First-principles data

Crystal  Case  Method  Remark  Result
clean TiN(100) surface  MoCl5 adsorbed on a full inhibitor layer of diethyl sulfide (bound by Et2S → C2H5S* + C2H5*; 2.2 per nm²), less one molecule per cell,, 1.78 nm² cell, gas at 10 Pa  transition-state theory on rev-vdW-DF2//r2SCAN+rVV10  not checked against measurements; its electronic state is in doubt; with estimated vibrations  log10 of the equilibrium fractional coverage by the intact molecule, ignoring reactions (400 °C) 0.0
clean Cu(111)  reaction Ru(tmm)(CO)3 → Ru(CO)3* + tmm* (Ru(tmm)(CO)3 = tricarbonyl(trimethylenemethane)ruthenium) at a full inhibitor layer of isopropanol (bound by iPrOH → C3H7O* + ½ H2; 3.4 per nm²), less one molecule per cell,, 1.48 nm² cell  optB88-vdW//r2SCAN+rVV10  not checked against measurements; the inhibitors move aside, over an unknown barrier  reaction energy (from the separated reactants to the adsorbed products) -0.20 eV
amorphous HfO2 with 6.7 OH per 100 Å² of surface  reaction HfCl4 → HfCl3* + Cl* at a full inhibitor layer of benzoic acid (bound by PhCOOH + OH* → C7H5O2* + H2O; 5.0 per nm²), 1.19 nm² cell, gas at 10 Pa  transition-state theory on optB88-vdW//r2SCAN+rVV10  not checked against measurements; a higher saddle may lie on the way; one patch of a glass that a learned potential made; the product can fall back, so it assumes a further step that takes 1 s; with estimated vibrations  log10 of the net rate per site in s⁻¹, ignoring competing reactions (150 °C) -40.8; log10 of the net rate per site in s⁻¹, ignoring competing reactions (250 °C) -35.5; log10 of the net rate per site in s⁻¹, ignoring competing reactions (350 °C) -32.0
bare W(110)  reaction [C4H9S]* + SiH2I2 → I* + [C4H9S]SiH2I* at a full inhibitor layer of butanethiol (bound by BuSH → C4H9S* + ½ H2; 6.1 per nm²), less one molecule per cell,, 1.48 nm² cell  optB88-vdW//r2SCAN+rVV10  not checked against measurements; the reference layer relaxed to a lower form; the top may be a constrained point on the way into the layer  transition-state energy (relative to the separated reactants) -0.35 eV
amorphous SiO2 with 4.1 OH per 100 Å² of surface  reaction [C2H3O2]* + CoCp(CO)2 → [C2H3O2]Co(C5H5)(CO)* + CO (CoCp(CO)2 = dicarbonyl(cyclopentadienyl)cobalt) at a full inhibitor layer of acetic acid (bound by AcOH + OH* → C2H3O2* + H2O; 3.4 per nm²), less one molecule per cell,, 1.45 nm² cell  optB88-vdW//r2SCAN+rVV10  not checked against measurements; one patch of a glass that a learned potential made; the slab has a lower form  reaction energy (from the separated reactants to the adsorbed products) 0.69 eV
clean Ru(0001)  reaction Al(iBu)3 → C12H26Al* + H* (by C-H scission; Al(iBu)3 = triisobutylaluminium) at a full inhibitor layer of butanethiol (bound by BuSH → C4H9S* + ½ H2; 5.7 per nm²), less one molecule per cell,, 1.57 nm² cell  optB88-vdW//r2SCAN+rVV10  not checked against measurements  reaction energy (from the separated reactants to the adsorbed products) -0.18 eV